DFT results

## Mo deposition on an Mo(321) substrate by thermal ALD with sequential exposures to MoO2Br2 and then B2H6, doses: 10 Pa for 2 s then 100 Pa for 10 s, with 5 s purges
a mean-field microkinetic model on optB88-vdW//rev-vdW-DF2 (worse than guessing on published processes) results
remark: this model missed its lab check; every site acts as a step edge in the model; saturation is unsure, as dense layers rebuild the surface; no growth of Mo, with solid B6O favoured; that may be false, as this functional puts deposition too far uphill; not yet steady
net Mo growth per cycle (200 °C): 0.00 atoms/nm²

## thermal ABC-type ALD of Mo3Si (A = Mo(PF3)6, B = Si2Cl6, C = H2) on Si-terminated Mo3Si(110), doses: 10 Pa for 2 s then 100 Pa for 10 s then 100 Pa for 10 s, with 5 s purges
a mean-field microkinetic model on RPBE//rev-vdW-DF2 (worse than guessing on published processes) results
remark: this model missed its lab check; no growth of Mo3Si; that may be false, as this functional puts deposition too far uphill
net Mo growth per cycle (400 °C): 0.00 atoms/nm²
net Si growth per cycle (400 °C): 0.00 atoms/nm²